Simulation summary

HSE06 run on Ca2Pd3AgAs4 (space group P-4m2, #115) finished: electronic density of states near the Fermi level (within about 0.4 eV) = 0.289 states/eV per atom
optB88-vdW run on V6RhGa (space group Pm-3, #200), Au_Rh center, 1 out of 4 finished: electronic density of states near the Fermi level (within about 0.4 eV) = 1.212 states/eV per atom
r²SCAN run on Pd20Te7 (space group R-3, #148), Bi_Pd center (site 3 of 4), 1 out of 20 finished: electronic density of states near the Fermi level (within about 0.4 eV) = 0.446 states/eV per atom
LDA run on Pt3In2 (space group P63/mmc, #194) (remark: doubtful) finished: electronic density of states near the Fermi level (within about 0.4 eV) = 0.225 states/eV per atom
PBEsol run on BaMgCuSe3 (space group Cmcm, #63) finished: electronic density of states near the Fermi level (within about 0.4 eV) = 0.606 states/eV per atom
r²SCAN+SOC run on TiPd2 (space group I4/mmm), Cu substituting for Ti, 1 in 9 finished: electronic density of states near the Fermi level (within about 0.4 eV) = 0.585 states/eV per atom
BLYP run on Ni2Cu4Al9 (space group P-3m1, #164), Ni_i⁰ center, supercell size: 45 atoms finished: electronic density of states near the Fermi level (within about 0.4 eV) = 0.232 states/eV per atom
PBEsol run on Fe2PtAl3 (space group P4/mmm, #123), V_Al⁰ center (14-fold site), supercell size: 24 atoms finished: electronic density of states near the Fermi level (within about 0.4 eV) = 0.740 states/eV per atom, spin polarization P close to the Fermi level = -25.28 %, maximum spin magnetic moment on a single atom = 1.471 μB